1T-FeI₂; rev-vdW-DF2; volume per atom 30.0 Å3/atom
orthorhombic Zr₄O₇Te (space group Pmm2), uniaxial [010] strain of +1.2%; DFT (PBEsol); unit cell dimension a 3.469 Å; unit cell dimension b 3.814 Å; lattice constant c 12.85 Å; ρ_calc 5.904 g cm⁻³; mean NN distance 2.108 Å; shortest O–X distance (X in the first shell) 1.975 Å
rocksalt InAs (space group Fm3̄m); DFT-LDA; mean density of states in a window of roughly ±0.2 eV centred on EF 0.550 states/eV per atom; ⟨vF⟩ 8.929 10⁵ m/s; relative energy vs. the wurtzite polymorph 114.6 meV/atom
rhombohedral ScBiO₃ (space group R3c), at p = 5 GPa; DFT (PBEsol) (remark: without LO-TO splitting); highest phonon wavenumber at q = 0 (without LO–TO splitting) 680 cm⁻¹
cubic WSrO₃ (space group Pm3̄m), using the BaWO₃ cell parameters; PET-OMAD-S (machine-learned potential) (remark: without LO-TO splitting); highest phonon wavenumber at q = 0 (without LO–TO splitting) 592 cm⁻¹
MgCd3O4 (space group P3m1), -0.5% uniaxial strain along [0001]; PET-OMAD-S (machine-learned potential); E_strain 0.092 meV/atom; longitudinal stress in uniaxial tension (+) or compression (−) -0.363 GPa
SnGeS4 (space group P-3m1); DFT-LDA; c13 20.31 GPa; c33 34.72 GPa; c44 13.37 GPa; isotropic Poisson ratio (VRH) 0.251
CoCuAl2 (space group P4/mmm); DFT (PBE); formation energy from the elements -0.41 eV/atom
trigonal Se (space group P3₁21), uniaxial [112̄0] strain of +2%; r2SCAN+D3(BJ); E_strain 0.176 meV/atom; longitudinal stress in uniaxial tension (+) or compression (−) 0.189 GPa
MgGeZn2O4 (space group P3m1); DFT-LDA; calculated VBM–CBM gap 0.88 eV
rhombohedral SnPbCl₄ (space group R3̄m); rev-vdW-DF2; bulk modulus K 19 GPa
monoclinic SnCdGe₂O₇ (space group C2), uniaxial [100] strain of -2%; DFT-LDA; hole effective mass (harmonic mean over directions) 2.529 m_0
hexagonal IrRu (space group P6̄m2), under biaxial strain of -2% in the (0001) plane; DFT (PBEsol); mean density of states in a window of roughly ±0.2 eV centred on EF 0.872 states/eV per atom; ⟨vF⟩ 5.808 10⁵ m/s; E_strain 29.11 meV/atom; avg. in-plane stress (+ = tension) -17.59 GPa
monoclinic NbTaSc₂O₈ (space group C2); DFT (PBE); ρ_calc 6.019 g cm⁻³; mean NN distance 1.946 Å; unit cell dimension a 6.827 Å; unit cell dimension b 10.73 Å; lattice constant c 4.972 Å; conventional unit cell angle β 131.9 °
NaV2O5 (space group Pmmn), started as Pmmn; DFT (PBE); net magnetization 0.12 μB/atom
monoclinic CdHg₂Te₃ (space group C2), under biaxial strain of +2.4% in the (001) plane, other dimensions fixed; DFT (PBE); mean NN distance 2.748 Å; shortest Hg–X distance (X in the first shell) 2.723 Å; longest center-to-vertex distance in the Hg coordination polyhedron 2.728 Å